Q: What does transition-state theory on r2SCAN+rVV10 give for the reaction Ru(EtCp)2 → C14H17Ru* + H* (by C-H scission; Ru(EtCp)2 = bis(ethylcyclopentadienyl)ruthenium) at a full inhibitor layer of trimethoxy(propyl)silane (bound by Si(nPr)(OMe)3 → SiC6H15O3* + ½ H2; 1.9 per nm²) on bare Ru(0001) (1.57 nm² cell, gas at 10 Pa) (remark: not checked against measurements; an unconfirmed saddle; assumes that the H is carried off; with estimated vibrations)?
A: The log10 of the net rate per site in s⁻¹, ignoring competing reactions (150 °C) is -10.5, the log10 of the net rate per site in s⁻¹, ignoring competing reactions (250 °C) is -8.8 and the log10 of the net rate per site in s⁻¹, ignoring competing reactions (350 °C) is -7.6.

Task: estimate the optB88-vdW//rev-vdW-DF2 result for the surface reaction NH$_{3}$* + F* ⟶ NH$_{2}$* + HF* on the Rh(211) slab (remark: not checked against measurements).
Answer: reaction energy (each species adsorbed separately) 0.34 eV

Q: What does ωB97M-V/C-PCM//B3LYP-D4 give for the scission by aqueous HF$_{2}$⁻ of the Hf–N bond in a Hf(OH)$_{3}$-NHHf(OH)$_{3}$ cluster modeling the oxidized surface of hafnium nitride (3 additional explicit H₂O, etchant at 1 mol L⁻¹, path starting with binding of the new group at the metal center) (remark: this method missed its lab check; includes the metal's uptake of water; the metal may hold too few waters; forms with a further bridge, which can be much lower, were left out)?
A: The Gibbs energy of the reactant complex relative to the separated reactants (25 °C) is -176.1 kJ/mol, the Gibbs energy of the first transition state relative to the separated reactants (Hf-F forms, 25 °C) is -169.2 kJ/mol, the Gibbs energy of the intermediate relative to the separated reactants (with the bond whole and a new group other than water on the metal, 25 °C) is -246.1 kJ/mol, the Gibbs energy of the second transition state relative to the separated reactants (Hf-N breaks, 25 °C) is -197.2 kJ/mol and the Gibbs energy of the product complex relative to the separated reactants (25 °C) is -302.0 kJ/mol.

Task: estimate the dielectric-dependent range-separated hybrid r2SCAN result for S_Ge point defect in unsupported puckered 2D GeS (remark: one charge is never the lowest in HSE06 (negative U); an unsure charge correction; such values missed their lab check).
Answer: transition level above valence band (-1/-2) 2.08 eV, transition level below conduction band (-1/-2) 1.38 eV and transition level relative to the vacuum level (-1/-2) -4.06 eV

Q: What does RPBE give for the Σ13 (31-40)[0001] symmetric tilt grain boundary in hcp Hf (remark: not checked against measurements; the work of separation may be too high; may not be converged; the cut leaves faces that lie above the crystal's plain ones; may depend on the cell's size; the boundary is a wide layer)?
A: The work of separation is 2.95 J/m².

Q: What does r²SCAN give for an H atom (no metal; nearest O at 2.10 and 2.52 Å) with the most spin in its sphere at interstitial H (charge 0; as unbonded H; nearest metals Zn at 2.3 Å, Ga at 2.5 Å, Zn at 2.7 Å, Ga at 2.7 Å and In at 2.7 Å) in amorphous 1:2:1 indium-gallium-zinc oxide (remark: a learned potential made the glass; this form is never the stable one in HSE06)?
A: The net s spin on the atom (in its PAW sphere) is 0.328 electrons.

Task: estimate the B2GP-PLYP-D3(BJ)//ωB97X-D3(BJ) result for the gas-phase dissociative ionization e⁻ + MoMeF2 → MoF2⁺ + CH3 + 2 e⁻ (remark: not checked against measurements).
Answer: thermochemical threshold energy at 0 K 11.36 eV

Task: estimate the r²SCAN result for titanium nitride (TiN) (space group Fm$\bar{3}$m) (under uniaxial strain perpendicular to (100), in-plane lattice parameters fixed) (remark: not checked against measurements; in r2SCAN an instability sets in before the peak).
Answer: ideal strength in uniaxial strain (first peak of the true stress) 37.5 GPa, engineering tensile strain at the peak stress 15 % and ratio of the ideal strength to the longitudinal modulus 0.060

Q: What does LAK on r2SCAN geometries give for the metal atom (of those within 4 Å) whose 1s level changes most at an O vacancy (charge +2) in a-InGaZnO$_{4}$ obtained at a quenching rate of 270 K ps⁻¹ (remark: such values missed their lab check; a learned potential made the glass; most sites include a lasting rearrangement of the glass)?
A: The size of the quadrupole coupling C_Q of ⁷¹Ga (mean over 8 sites where that is Ga) is 35.6 MHz, the size of the quadrupole coupling C_Q of ⁷¹Ga (lowest of 8 sites where that is Ga) is 23.3 MHz, the size of the quadrupole coupling C_Q of ⁷¹Ga (highest of 8 sites where that is Ga) is 60.3 MHz and the scatter (1σ) of the size of the quadrupole coupling C_Q of ⁷¹Ga (over 8 sites where that is Ga) is 12.5 MHz.

Task: estimate the rev-vdW-DF2 result for the reaction N2* → 2 N* on Si/Ti-terminated C54-TiSi2(131) (axes a < b < c) (remark: this method missed its lab check).
Answer: activation barrier from the adsorbed reactant 0.63 eV and energy of the transition state relative to the gas-phase reactant -0.19 eV

Task: estimate the DLPNO-CCSD(T)/CBS//B3LYP-D4 plus ωB97M-V/SMD solvation result for the aqueous cleavage of the Si-O bond of Si(OH)F2-OSiH3 (a cluster model of SiO2) by H3PO4 (3 further explicit waters, etchant at 1 mol/L, associative path) (remark: this method missed its lab check; the change with temperature is unreliable).
Answer: log10 of the Eyring rate per bond in s⁻¹ (80 °C, 1 mol/L of etchant) 2.5 and log10 of the Eyring rate per bond in s⁻¹ (160 °C, 1 mol/L of etchant) 2.5

Task: estimate the r2SCAN+rVV10 result for the reaction NH3 → NH2* + H* (dissociative adsorption) on uncovered Ir(111) surface (surface supercell of 1.02 nm²).
Answer: zero-point correction to the activation barrier (from the adsorbed state) -0.24 eV, zero-point correction to the transition-state energy (relative to the separated reactants) -0.12 eV, zero-point correction to the adsorption energy before reaction 0.13 eV and zero-point correction to the reaction energy (from the separated reactants to the product) -0.01 eV